ErNiIn intermetallic in P-62m was studied in r²SCAN, where its shear modulus equals 32 GPa and its Young's modulus equals 87 GPa.